Calculated properties

r²SCAN+rVV10 predicts that the reaction HfCl4 → HfCl3* + Cl* at a full inhibitor layer of 1-octanethiol (bound by OctSH → C8H17S* + ½ H2; 6.1 per nm²), less one molecule per cell, on W(110) (clean surface) (lateral cell area: 1.48 nm²) (remark: not checked against measurements; the inhibitors move aside, over an unknown barrier) has a reaction energy (from the separated reactants to the adsorbed products) of -0.49 eV.